Calculated properties

## CoSi (cobalt monosilicide) (P213), randomly distributed Co vacancies, 3.1 per 100 lattice sites, or 6% of the Co sites
PBEsol results
closest Co···Co contact: 2.66 Å
smallest separation between any cobalt atom and its nearest silicon neighbour: 2.23 Å
closest Si···Si contact: 2.55 Å